compound & system & theory & remark & phonon thermal conductivity at 300 K with mean free paths limited to 20 nm by boundary scattering [W m⁻¹ K⁻¹] & phonon thermal conductivity at 300 K with mean free paths limited to 100 nm by boundary scattering [W m⁻¹ K⁻¹] & phonon thermal conductivity at 300 K with mean free paths limited to 1000 nm by boundary scattering [W m⁻¹ K⁻¹] \\
\hline
3C-SiC & interstitial H (H_{i}), charge -1, no free-carrier scattering, 1e20 defects/cm³ & PBEsol (partly with r2SCAN force constants) + T-matrix and Boltzmann transport & the same calculation in r2SCAN missed its lab check on dopants that give free carriers; the defect's scattering is probably a little low; may not be converged in the phonon mesh & 32.4 & 80.2 & 168 \\